{"formula": "InGa3Al4N2Sb6", "sg": "Cm", "xc": "HSE12s", "calculated band gap [eV]": 0.23}
{"formula": "Cd2Hg3ZnTe6", "sg": "Cm", "case": "at 4 GPa", "xc": "r²SCANh", "calculated band gap [eV]": 0.94}